| Formula | Symmetry | System | lab value | Method | Remark | Mean electron mass [electron masses] |
|---|---|---|---|---|---|---|
| AgNa2VSe4 | I-42m | - | - | rSCAN | - | 1.32 |
| Na<sub>4</sub>BaAs<sub>2</sub> | R-3m | - | - | HSE06 hybrid DFT | - | 0.12 |
| Nb<sub>2</sub>Co<sub>2</sub>SiGe | P-4m2 | under uniaxial strain of +2.4% in the [001] direction, other dimensions fixed | - | r2SCAN meta-GGA | doubtful | 0.23 |
| C<sub>2</sub>H<sub>6</sub>Hg<sub>2</sub>O<sub>6</sub>S<sub>2</sub> | C2/c | - | - | HSEsol+SOC | - | 0.64 |
| Ca3MgO12 | C2 | - | - | optB88-vdW | - | 1.90 |
| SrHfO<sub>3</sub> | P6<sub>3</sub>/mmc | - | - | DFT (PBEsol) | - | 0.56 |
| C<sub>4</sub>O<sub>2</sub>Se<sub>4</sub> | P2<sub>1</sub>/c | - | - | SCAN | - | 2.47 |
| ThZrTiO<sub>6</sub> | Cm | - | - | HSE06 hybrid DFT | doubtful: two programs disagree under PBEsol | 2.70 |
| CH<sub>4</sub>N<sub>2</sub>Se | P-42<sub>1</sub>m | (001) biaxial strain, ε<sub>∥</sub> = +3%, ε<sub>⊥</sub> = 0 | - | r2SCAN+D3(BJ) | doubtful: the result may have an error that comes from the set-up or the analysis | 2.06 |
| SiGe | P-6m2 | +1.5% biaxial strain in the (10-10) plane | - | DFT (PBEsol) | doubtful: the gap is so narrow that the bands may be inverted | 0.34 |
| Cu2InGaS4 | I-42m | at 6 GPa | - | TASK | - | 0.22 |
| CdPb<sub>4</sub>Se<sub>3</sub>Te<sub>2</sub> | Cm | - | - | HISS | - | 0.17 |
| beta-PbO | - | at a pressure of 1 GPa | - | DFT-LDA | - | 0.30 |
| Cu<sub>2</sub>AlGaSSe<sub>3</sub> | P1 | - | - | AM05 | - | 0.12 |
| Lu<sub>3</sub>AlO<sub>6</sub> | Cmc2<sub>1</sub> | - | - | r2SCAN meta-GGA | - | 0.40 |
| Ba<sub>2</sub>SiO<sub>4</sub> | P2<sub>1</sub>/m | (100) biaxial strain, ε<sub>∥</sub> = -3.6%, ε<sub>⊥</sub> = 0 | - | DFT (PBEsol) | - | 1.11 |
| chalcopyrite AgGaTe<sub>2</sub> | - | biaxial ε<sub>∥</sub> = +0.5%, (001) plane | - | MS-PBEl | - | 0.05 |
| delafossite ScCuO<sub>2</sub> | R-3m | biaxial ε<sub>∥</sub> = +4.5%, (0001) plane | - | TPSS | - | 0.74 |
| InAl<sub>4</sub>As<sub>4</sub>Sb | R3m | biaxial ε<sub>∥</sub> = -0.5%, (0001) plane | - | SCAN | - | 0.10 |
| Al2Te2S3 | C2/m | on the lattice of Ga2Te2S3 | - | HSE06+D3 | doubtful: two programs disagree under rev-vdW-DF2 | 0.43 |
| GaAl<sub>5</sub>P<sub>4</sub>As<sub>2</sub> | Cm | - | - | DFT-LDA | - | 0.24 |
| Kr | Im-3m | - | Kr (solid, Fm-3m): electron mass 0.5 m_e (from Wannier series of methyl iodide impurity, impurity absorption spectra) | SCAN | - | 0.53 |
| K4HgP2 | R-3m | -0.5% biaxial strain in the (11-20) plane | - | DFT-LDA | - | 0.30 |
| BeAs<sub>2</sub> | C2/c | at a pressure of 8 GPa | - | TM | doubtful | 0.37 |